[r2SCAN+rVV10] Cu2ZnI6 [P2]: volumetric mass density = 4.46 g/cm3, E_compound − E_competing phases = 115 meV atom⁻¹, E_coh per atom = 2.30 eV per atom, electronic DOS g(EF) = 0.48 per eV per atom
[r2SCAN meta-GGA] NbGe2 [Fddd]: volumetric mass density = 8.08 g/cm3, E_compound − E_competing phases = 38 meV atom⁻¹, E_coh per atom = 5.02 eV per atom, electronic DOS g(EF) = 0.34 per eV per atom [measured: NbGe2 (CrSi2 type, P6222): density 8.295 g/cm³ (X-ray density)]
[r2SCAN+rVV10] NbReO6 [P1]: volumetric mass density = 5.95 g/cm3, E_coh per atom = 6.18 eV per atom
[r2SCAN+rVV10] KRuP [P4/nmm]: volumetric mass density = 3.50 g/cm3, E_compound − E_competing phases = -51 meV atom⁻¹, E_coh per atom = 4.36 eV per atom, electronic DOS g(EF) = 0.34 per eV per atom
[r2SCAN+rVV10] RbSc4Se5 [R3m]: volumetric mass density = 4.81 g/cm3, E_compound − E_competing phases = 20 meV atom⁻¹, E_coh per atom = 4.97 eV per atom, electronic DOS g(EF) = 0.52 per eV per atom
[r2SCAN+rVV10] Sc2RhO2 [I4/mmm]: volumetric mass density = 5.30 g/cm3, E_compound − E_competing phases = 522 meV atom⁻¹, E_coh per atom = 6.38 eV per atom, electronic DOS g(EF) = 0.77 per eV per atom
[r2SCAN meta-GGA] SrTeO3 [Pc], NSP calculation: volumetric mass density = 4.96 g/cm3, E_coh per atom = 4.53 eV per atom [measured: SrTeO3 (phase not stated): density 4.82 g/cm³]
[GGA-PBEsol] Na2AlO2 [R-3m]: volumetric mass density = 2.77 g/cm3, electronic DOS g(EF) = 0.07 per eV per atom